Simulation summary

Formula  Space group  System  Functional  Remark  Formation energy [eV]
Ag3SbTe4  #12  neutral Ag(Te) (next to 4 Ag and 2 Sb), 24 atoms per supercell, pure elements as reference  DFT-HSE06  doubtful: it includes the strain energy of another functional's geometry  0.71
ZrCrB  P4/nmm  neutral B interstitial, 24-atom cell, from the pure elements  DFT-PBEsol  -  1.23